BiCuCaBaO5 (P4mm, #99), neutral vacant calcium site (Va_Ca), 36 atoms per supercell, pure elements as reference by r2SCAN meta-GGA -> formation enthalpy 7.27 eV
Ga2ZnAuSc4 (R-3m, #166), neutral vacant gallium site (Va_Ga), 32 atoms per supercell, pure elements as reference by PET-OMAD-S (machine-learned potential) -> formation enthalpy 1.90 eV
Sn2NiSrGe (I4mm, #107), neutral vacant germanium site (Va_Ge), 25 atoms per supercell, pure elements as reference by BEEF-vdW (remark: doubtful: it includes the strain energy of another functional's geometry) -> formation enthalpy 1.08 eV
ZnHg2STe2 (Cm, #8), neutral vacant mercury site (Va_Hg) (site 1 of 4), 36 atoms per supercell, pure elements as reference by HSE06 hybrid DFT (remark: doubtful: it includes the strain energy of another functional's geometry) -> formation enthalpy 1.19 eV
BiCuAuIn (P3m1, #156), neutral indium antisite on the bismuth site (In_Bi), 36 atoms per supercell, pure elements as reference by PET-OMat-S (machine-learned potential) -> formation enthalpy -0.34 eV
Al2CuRh2FeTi2 (P-4m2, #115), neutral iron antisite on the copper site (Fe_Cu), 32 atoms per supercell, pure elements as reference by r2SCAN meta-GGA -> formation enthalpy -0.14 eV
ordered In0.75Al0.25Sb (C2, #5), neutral vacant aluminum site (Va_Al), 48 atoms per supercell, pure elements as reference by HSE06 hybrid DFT (remark: doubtful: it includes the strain energy of another functional's geometry) -> formation enthalpy 3.21 eV
SnIr2La5 (Fmmm, #69), neutral vacant lanthanum site (Va_La) (3-fold site), 32 atoms per supercell, pure elements as reference by optB88-vdW (remark: doubtful: it includes the strain energy of another functional's geometry) -> formation enthalpy 2.07 eV
Al2AsBi (I-42d), neutral As interstitial, 32-atom cell, from the pure elements by DFT-LDA (remark: doubtful: it includes the strain energy of another functional's geometry) -> formation enthalpy 2.17 eV
SrSe2 (C2/c, #15), neutral interstitial strontium (Sr_i), in the selenium-rich limit, using a cell of 24 atoms by DFT-LDA (remark: doubtful: it includes the strain energy of another functional's geometry) -> formation enthalpy 1.68 eV
ordered In0.4Ga0.6P0.8As0.2 (Cm, #8), neutral vacant indium site (Va_In) (next to 3 As and 1 P), 30 atoms per supercell, pure elements as reference by SCAN (remark: doubtful: it includes the strain energy of another functional's geometry) -> formation enthalpy 2.71 eV
Li2TeCl6 (P-31m, #162), neutral vacant chlorine site (Va_Cl), 27 atoms per supercell, pure elements as reference by rVV10 -> formation enthalpy 2.14 eV
GaMgCa6 (I4/mmm, #139), neutral vacant magnesium site (Va_Mg), 32 atoms per supercell, pure elements as reference by BEEF-vdW (remark: doubtful: it includes the strain energy of another functional's geometry) -> formation enthalpy 0.37 eV
Al2AuPtCa (P4/nmm, #129), neutral calcium antisite on the gold site (Ca_Au), 30 atoms per supercell, pure elements as reference by r2SCAN meta-GGA -> formation enthalpy 1.61 eV
Zn2HgBeTe4 (I-4, #82), neutral copper at an interstitial site (Cu_i), 32 atoms per supercell, pure elements as reference by DFT (PBEsol) -> formation enthalpy 1.92 eV
SnHf3Se8 (P2/m, #10), neutral hydrogen at an interstitial site (H_i), 24 atoms per supercell, pure elements as reference by r²SCAN+D3(BJ) -> formation enthalpy 0.47 eV
PtTi3C2 (P63/mmc, #194), neutral vacant titanium site (Va_Ti) (6-fold site), 48 atoms per supercell, pure elements as reference by r2SCAN meta-GGA -> formation enthalpy 7.29 eV
PtRh3 (P63/mmc, #194), neutral vacant platinum site (Va_Pt), in the platinum-rich limit, using a cell of 24 atoms by DFT (PBEsol) -> formation enthalpy 1.76 eV
Al3ZnTi2 (P63/mmc, #194), neutral zinc antisite on the titanium site (Zn_Ti), 36 atoms per supercell, pure elements as reference by HSE06 hybrid DFT (remark: doubtful: it includes the strain energy of another functional's geometry) -> formation enthalpy 1.53 eV
CoRuVSi3 (R3m, #160), neutral ruthenium antisite on the cobalt site (Ru_Co), 24 atoms per supercell, pure elements as reference by MACE-MPA-0 (machine-learned potential) -> formation enthalpy 0.15 eV
Al3Ba2 (P-1, #2), neutral vacant aluminum site (Va_Al) (site 2 of 2), in the barium-rich limit, using a cell of 30 atoms by HSE06 hybrid DFT (remark: doubtful: it includes the strain energy of another functional's geometry) -> formation enthalpy 0.33 eV
TaPd6Bi (P4/mmm), neutral Pd vacancy (next to 8 Pd and 4 Ta), 32-atom cell, from the pure elements by PET-MAD-S 1.6 (machine-learned potential) -> formation enthalpy 2.05 eV
Hg2AgI5 (P1, #1), neutral interstitial iodine (I_i), 32 atoms per supercell, pure elements as reference by r2SCAN meta-GGA (remark: doubtful: it includes the strain energy of another functional's geometry) -> formation enthalpy 0.44 eV
In3Cu8Hf (P3m1, #156), neutral hafnium antisite on the copper site (Hf_Cu) (site 4 of 4), 36 atoms per supercell, pure elements as reference by r2SCAN meta-GGA -> formation enthalpy 1.27 eV
NbSrO3 (R-3c, #167), neutral vacant oxygen site (Va_O), 40 atoms per supercell, pure elements as reference by HSE06 hybrid DFT (remark: doubtful: it includes the strain energy of another functional's geometry) -> formation enthalpy 6.08 eV
TiTa5Pt2 (P-4m2), neutral Pt vacancy, 32-atom cell, from the pure elements by HSE06 hybrid DFT (remark: doubtful: it includes the strain energy of another functional's geometry) -> formation enthalpy 6.15 eV
ReSrBa2O6 (C2/m, #12), neutral copper at an interstitial site (Cu_i), 30 atoms per supercell, pure elements as reference by HSE06 hybrid DFT (remark: doubtful: it includes the strain energy of another functional's geometry) -> formation enthalpy 1.34 eV
InRh4Sr2As3 (P-4m2, #115), neutral vacant rhodium site (Va_Rh) (site 1 of 3), 30 atoms per supercell, pure elements as reference by HSE06 hybrid DFT (remark: doubtful: it includes the strain energy of another functional's geometry) -> formation enthalpy 1.39 eV
AgPtF6 (R-3, #148), neutral silver antisite on the platinum site (Ag_Pt), 32 atoms per supercell, pure elements as reference by optB88-vdW (remark: doubtful: it includes the strain energy of another functional's geometry) -> formation enthalpy 1.95 eV
Au2Zn2In (I4/mmm), neutral Zn-on-In antisite, 25-atom cell, from the pure elements by DFT (PBEsol) -> formation enthalpy 0.38 eV
ordered Hf0.5Ti0.5W7 (Cmmm, #65), neutral hafnium antisite on the tungsten site (Hf_W) (site 1 of 6), 32 atoms per supercell, pure elements as reference by MACE-MPA-0 (machine-learned potential) -> formation enthalpy 0.46 eV
AgNO3 (R-3c, #167), neutral vacant oxygen site (Va_O), 30 atoms per supercell, pure elements as reference by MACE-MPA-0 (machine-learned potential) -> formation enthalpy 1.24 eV